According to HSE06, Sc$_{5}$Hf$_{3}$N$_{8}$ (R$\bar{3}$m) has a DOS within ~0.4 eV of E$_{F}$ of 0.170 states/eV per atom. According to r2SCAN, the $\mathrm{Lu_{Pb}}$ defect in PbSe$_{2}$ (lead diselenide) (I4/mcm) (Lu doping level: 25%) has an a-axis lattice constant of 6.396 Å, a cell parameter along the c axis of 7.621 Å, a mean distance between the dopant and its 8 nearest neighbours of 2.963 Å and a change in average atomic volume of -4.749 %. According to PBEsol, LiFeTi$_{2}$O$_{6}$ (R3) (remark: not the ground state) has a magnetization M of 0.50 Bohr magnetons per atom. At the r2SCAN level, a (001)-oriented surface of CoGe (cobalt monogermanide) (Pnma) (12.1 Å slab) shows a workfunction of 4.62 eV.